[r2SCAN+SOC] Ga3 Nb10 Sn3 (P1, no. 1), H_i^0 center, 32-atom host supercell, chemical potentials taken from the elemental phases (remark: doubtful: it includes the strain energy of another functional's geometry): formation energy = -0.33 eV
[r²SCAN] Al7 Cu1 (P1, no. 1), v_Al^0 center (next to 10 Al and 2 Cu), Al-rich case, periodic cell with 32 atoms: formation energy = 0.80 eV
[LDA] Bi1 I6 In2 Na1 (R3, no. 146), Na_In^0 center (site 1 of 2), 30-atom host supercell, chemical potentials taken from the elemental phases (remark: doubtful: it includes the strain energy of another functional's geometry): formation energy = -1.55 eV
[r²SCAN] ZnIn2Se4 (P-42m), neutral Zn vacancy, 28-atom cell, from the pure elements: formation energy = 3.35 eV
[PET-OMat-S (machine-learned potential)] Hf3 N2 Sn1 (P63/mmc, no. 194), v_N^0 center, 36-atom host supercell, chemical potentials taken from the elemental phases: formation energy = 3.40 eV
[AM05] Ca2 Rh4 Sb1 Sn3 (P-4m2, no. 115), v_Rh^0 center (site 3 of 3), 30-atom host supercell, chemical potentials taken from the elemental phases (remark: doubtful: it includes the strain energy of another functional's geometry): formation energy = 1.03 eV
[r2SCAN+SOC] Pd1 Pt6 Ru1 (P4/mmm, no. 123), v_Pt^0 center (next to 8 Pt and 4 Ru), 32-atom host supercell, chemical potentials taken from the elemental phases (remark: doubtful: it includes the strain energy of another functional's geometry): formation energy = 0.82 eV
[r²SCAN] PdAu2Ag5 (Pbam), neutral Pd-on-Au antisite, 32-atom cell, from the pure elements: formation energy = -0.02 eV
[GGA-PBEsol] ordered Cd0.25Zn0.75Te (Pmm2, no. 25), v_Te^0 center (next to 2 Cd and 2 Zn), 32-atom host supercell, chemical potentials taken from the elemental phases: formation energy = 2.27 eV
[r²SCAN] CrAlF6 (P-31c), neutral Cr vacancy, 48-atom cell, from the pure elements (remark: doubtful): formation energy = 13.89 eV
[BEEF-vdW] Ge2 La3 Pt4 (C2/m, no. 12), Ge_i^0 center, 27-atom host supercell, chemical potentials taken from the elemental phases (remark: doubtful: it includes the strain energy of another functional's geometry): formation energy = 0.64 eV
[rVV10] ordered NbMoS3.5Se0.5 (Pm, no. 6), v_S^0 center (site 1 of 7), 24-atom host supercell, chemical potentials taken from the elemental phases: formation energy = 3.02 eV
[GGA-PBEsol] Na16Ba6N (Im-3m), neutral Ba-on-Na antisite (6-fold site), 46-atom cell, from the pure elements: formation energy = 0.34 eV
[r2SCAN+D3(BJ)-ATM] ordered ZnS0.125Se0.875 (P3m1, no. 156), v_Zn^0 center (site 3 of 8), 48-atom host supercell, chemical potentials taken from the elemental phases (remark: doubtful: it includes the strain energy of another functional's geometry): formation energy = 3.75 eV
[rVV10] ordered GaTe0.125Se0.625S0.25 (P3m1, no. 156), v_Se^0 center (site 5 of 5), 48-atom host supercell, chemical potentials taken from the elemental phases: formation energy = 2.65 eV
[HSE] Pd1 Rh1 V6 (Pm-3, no. 200), C_i^0 center, 32-atom host supercell, chemical potentials taken from the elemental phases (remark: doubtful: it includes the strain energy of another functional's geometry): formation energy = 1.01 eV
[WC] Ge1 Mo3 Nb3 Sn1 (R3, no. 146), N_i^0 center, 32-atom host supercell, chemical potentials taken from the elemental phases (remark: doubtful: it includes the strain energy of another functional's geometry): formation energy = -0.02 eV
[r2SCAN+rVV10] Ba3 O9 Pb1 Ti2 (P-3m1, no. 164), Pb_Ti^0 center, 30-atom host supercell, chemical potentials taken from the elemental phases: formation energy = 7.87 eV
[optB88-vdW] Ir6 Mo1 Rh1 (P-6m2, no. 187), v_Ir^0 center (site 2 of 2), 24-atom host supercell, chemical potentials taken from the elemental phases (remark: doubtful: it includes the strain energy of another functional's geometry): formation energy = 1.65 eV
[vdW-DF3-opt1] Au8 Hf2 Zn1 (C2/m, no. 12), Au_Hf^0 center, 33-atom host supercell, chemical potentials taken from the elemental phases (remark: doubtful: it includes the strain energy of another functional's geometry): formation energy = 2.16 eV
[r²SCAN] La2IrPt3Ga4 (P-4m2), neutral H interstitial, 30-atom cell, from the pure elements: formation energy = 0.06 eV
[GGA-PBEsol] TiRh5Zn2 (I4/mmm), neutral Rh vacancy (next to 8 Rh and 4 Ti), 32-atom cell, from the pure elements: formation energy = 3.03 eV
[optB86b-vdW] Fe1 Ge3 Mn5 (P63/mcm, no. 193), v_Fe^0 center, 36-atom host supercell, chemical potentials taken from the elemental phases (remark: doubtful: it includes the strain energy of another functional's geometry): formation energy = 0.80 eV
[r2SCAN+rVV10] K1 Na2 O3 P1 S1 (Cm, no. 8), v_K^0 center, 32-atom host supercell, chemical potentials taken from the elemental phases: formation energy = 4.32 eV